Simulation summary

Task: estimate the r2SCAN result for the (001) surface of Y2FeC2 (space group C2/m, no. 12) (11.3 Å thick).
Answer: net magnetization 0.2 μB per atom

Q: What does PBEsol give for a (0001)-cut slab of MnIr2Al4 (approximately 13 Å thick, indexed in the ordered unit cell, with Sn on the outermost Al sites)?
A: The net magnetization is 0.4 μB per atom.

Task: estimate the r2SCAN+rVV10 result for the (10-11) surface of Ti6Ni7 (space group R-3m) (8.1 Å film).
Answer: net magnetization 0.2 μB per atom

Q: What does HSE06 give for the (10-11) surface of IrCo (space group R-3m, no. 166) (9.1 Å thick) (remark: doubtful: the cells may differ in a second way, such as a distortion that only some of them made, so their differences needn't come from the stated change)?
A: The net magnetization is 1.0 μB per atom.

Task: estimate the r2SCAN result for the (10-10) surface of Fe2Co2PtNi (space group P-3m1, no. 164) (14.0 Å thick).
Answer: net magnetization 1.9 μB per atom

Q: What does BLYP give for trivanadium tetrasulfide (V3S4) (space group C2/m, no. 12)?
A: The net magnetization is 0.3 μB per atom.

Task: estimate the HSEsol result for the (101) surface of rutile vanadium(IV) oxide (space group P42/mnm, no. 136) (9.5 Å thick).
Answer: net magnetization 0.3 μB per atom

Q: What does PBEsol+U give for the (010) surface of AgCoF4 (space group Cmmm, no. 65) (3.6 Å thick) (remark: not the ground state)?
A: The net magnetization is 0.7 μB per atom.

Q: What does PBEsol give for the (11-20) surface of BaOsF6 (space group R-3, no. 148) (11.2 Å thick)?
A: The net magnetization is 0.2 μB per atom.

Q: What does PBEsol give for the (100) surface of NdRu2P2 (space group I4/mmm, no. 139) (4.0 Å thick) (remark: not the ground state; doubtful: the run may have ended in a false, metastable or unconverged electronic or spin state)?
A: The net magnetization is 0.0 μB per atom.

Task: estimate the HSE03 result for a (11-20)-cut slab of nickel(III) fluoride (NiF3) (t ≈ 10 Å, outermost F atoms replaced with Br).
Answer: net magnetization 0.4 μB per atom

Task: estimate the HSE06 result for BaCuCrS3 (space group P21/m).
Answer: net magnetization 0.5 μB per atom

Task: estimate the r2SCAN+rVV10 result for MoTlOCl4 (space group C2, no. 5).
Answer: net magnetization 0.1 μB per atom

Q: What does LDA give for BaCoAuP (space group P4/nmm)?
A: The net magnetization is 0.1 μB per atom.

Task: estimate the HSE06 result for the (110) surface of NpO2 (space group Fm-3m) (9.4 Å film).
Answer: net magnetization 1.0 μB per atom

Task: estimate the HSE06 result for Ba2ZrMnO6 (space group Fm-3m) (remark: not the ground state).
Answer: net magnetization 0.3 μB per atom